First-principles data

r2SCAN predicts that a Zn atom (bonded to 4 O; 3.61 Å from the defect) at an O vacancy holding two H (charge +2; as one H on metal and a hydroxyl; the missing O was bonded to 2 Ga and 1 Zn; nearest metals Ga at 1.8 Å, Zn at 2.0 Å, Ga at 2.7 Å, Zn at 3.1 Å and Zn at 3.6 Å) in amorphous InGaZnO4 of low density (5.24 g/cm³) (remark: such values missed their lab check; a learned potential made the glass) has a zinc-67 quadrupolar coupling C_Q of 16.4 MHz and a ηQ of 0.75.
HSE06 on r²SCAN geometries gives a Zn atom (bonded to 4 O; 4.00 Å from the defect) at interstitial H (charge +1; as a hydroxyl; nearest metals Zn at 2.4 Å, Zn at 2.5 Å, Zn at 2.5 Å, Zn at 2.6 Å and Ga at 2.8 Å) in amorphous In-Ga-Zn oxide (In:Ga:Zn = 1:3:6) (remark: such values missed their lab check; a learned potential made the glass) a zinc-67 quadrupolar coupling C_Q of 37.2 MHz.
HSE06 on r²SCAN geometries gives a Zn atom (bonded to 4 O at 1.91 to 2.06 Å) (the higher in coupling of 2 such) in amorphous indium-zinc oxide (1:3 In:Zn) (defect-free, quenched sample 4) (remark: such values missed their lab check; a learned potential made the glass) a zinc-67 quadrupolar coupling C_Q of 18.6 MHz.
LAK on r²SCAN geometries predicts that a Zn atom (bonded to 4 O; 2.85 Å from the defect) at an O vacancy holding one H (charge +1; as H on metal; the missing O was bonded to 1 Ga and 2 Zn; nearest metals Ga at 1.7 Å, Zn at 1.9 Å, Zn at 2.9 Å, Ga at 3.4 Å and Zn at 3.4 Å) in amorphous 1:1:4 indium-gallium-zinc oxide (remark: such values missed their lab check; a learned potential made the glass; the sign means little, as η is near 1) has a zinc-67 quadrupolar coupling C_Q of 38.6 MHz.
HSE06 on r²SCAN geometries predicts that a Zn atom (bonded to 4 O; 2.52 Å from the defect) at interstitial H (charge +1; as a hydroxyl; nearest metals Zn at 2.4 Å, Zn at 2.4 Å, Zn at 2.4 Å, Zn at 2.5 Å and Zn at 2.5 Å) in amorphous indium-zinc oxide (1:5 In:Zn) (remark: such values missed their lab check; a learned potential made the glass) has a zinc-67 quadrupolar coupling C_Q of -23.0 MHz.
r2SCAN gives a Zn atom (bonded to 5 O; to 4 O without the defect; 3.16 Å from the defect) at interstitial H (charge +1; as a hydroxyl; nearest metals Zn at 2.3 Å, Zn at 2.4 Å, Ga at 2.5 Å, Zn at 2.5 Å and Zn at 2.6 Å) in amorphous gallium-zinc oxide (1:2 Ga:Zn) (remark: such values missed their lab check; a learned potential made the glass) a zinc-67 quadrupolar coupling C_Q of 18.2 MHz and a ηQ of 0.66.
LAK on r²SCAN geometries predicts that a Zn atom (bonded to 4 O; 3.66 Å from the defect) at interstitial H (charge -1; as H on metal; nearest metals In at 1.7 Å, In at 3.1 Å, In at 3.3 Å, Ga at 3.6 Å and Zn at 3.7 Å) in amorphous 3:1:2 indium-gallium-zinc oxide (remark: such values missed their lab check; a learned potential made the glass; usually not the lowest form at this charge) has a zinc-67 quadrupolar coupling C_Q of 28.2 MHz.
HSE06 on r²SCAN geometries gives a Zn atom (bonded to 5 O; to 4 O without the defect; 3.73 Å from the defect) at interstitial H (charge -1; as H on metal; nearest metals Ga at 1.7 Å, Zn at 1.7 Å, Ga at 2.5 Å, Zn at 2.7 Å and Ga at 3.0 Å) in amorphous In-Ga-Zn oxide (In:Ga:Zn = 1:2:1) (remark: such values missed their lab check; a learned potential made the glass; usually not the lowest form at this charge; includes a lasting rearrangement of the glass) a zinc-67 quadrupolar coupling C_Q of 24.3 MHz.